Task: estimate the r²SCAN+rVV10 result for HoPSe4 in P-1.
Answer: hole DOS mass mdh 2.8 m0, 300 K effective density of valence-band states NV 1.2e+20 per cm³ and ΔE(VB1–VB2) 0.08 eV

Task: estimate the r²SCAN+U+rVV10 result for ZnMoF6 in C2/m.
Answer: hole DOS mass mdh 9.3 m0, 300 K effective density of valence-band states NV 7.1e+20 per cm³ and splitting between the top valence band and the next same-spin band 0.32 eV

Q: What does r²SCAN+U+rVV10 give for Tl2CuCoO4 in Fddd?
A: The hole DOS mass mdh is 2.4 m0, the 300 K effective density of valence-band states NV is 9.2e+19 per cm³ and the splitting between the top valence band and the next same-spin band is 0.16 eV.

Q: What does r²SCAN+rVV10 give for Te3SeO8 in P-1?
A: The hole DOS mass mdh is 4.4 m0, the 300 K effective density of valence-band states NV is 2.3e+20 per cm³ and the ΔE(VB1–VB2) is 0.09 eV.